Computed values

Cu₂Bi₄Te [No. 166] by r2SCAN+rVV10 → volume 28.7 Å^3/atom